Computed values

Crystal; System; Theory; Remark; Result
BMe3 adsorbed on bare cubic TaN(100), distorted; coverage 0.65 per nm², intact; rev-vdW-DF2; "the thin slab distorts; the surface is metastable, as it has a lower form"; shortest bond length between an B atom of the adsorbate and an N atom of the surface 1.61 angstrom
BCl3 adsorbed on Si(100)-(2×1), with one NH2 and one H on each dimer, and every NH2 on the same side of the row; coverage 0.85 per nm², intact; r²SCAN+rVV10; -; "shortest bond length between an B atom of the adsorbate and an N atom of the surface 1.58 angstrom; d_min(H···Cl) for N-H···Cl hydrogen bonds donated by the surface 2.46 angstrom; largest change in B-Cl bond length on adsorption 0.116 angstrom"
BF3 adsorbed on amorphous Si3N4 (NH2: 4.3 nm⁻², NH: 4.3 nm⁻²); molecular adsorption, coverage 0.86 nm⁻²; r²SCAN+rVV10; "one small patch, and a learned potential made the glass; the surface is metastable, as it has a lower form"; "shortest bond length between an B atom of the adsorbate and an N atom of the surface 1.63 angstrom; largest change in B-F bond length on adsorption 0.078 angstrom"